formula  case  theory  remark  E_seg vs. substitutional solute in bulk Rh (E_seg < 0: segregation favored) [eV]
P at the Σ11 (113)[1-10] symmetric tilt grain boundary of fcc Rh  substitutional at the most open Rh site, one solute per 0.84 nm²  r²SCAN  this method missed its lab check  -0.03
Mo at the Rh/TiN coincidence phase boundary with (111) planes facing each other and Ti-terminated TiN  on the most open Rh position, 1 solute per 1.00 nm², 16:13 surface-cell ratio, 13.9° in-plane rotation, TiN under -0.4% and -0.4% strain  r²SCAN  not checked against measurements; an idealized interface, with no sites tried inside the TiN  1.21